Computed values

## F-terminated amorphous SiO2 (4.1 F nm⁻²), C atom (in C2H6Al; bonded to 3 H and Al; one of 2 alike) of reacted AlMe3 (split into C2H6Al (on F and O) and CH3 (on Si)), surface coverage 0.69 nm⁻²
r2SCAN on r2SCAN+rVV10 geometries results
remark: one small patch, and a learned potential made the glass; the surface is metastable, as it has a lower form; other products may be lower
Bader charge on C in the ground state: -0.70 e
Bader charge on C in the core-hole state, including the charge of the hole: -1.36 e
adsorbate Bader electron gain in the core-hole state (overstates charge transfer): 0.08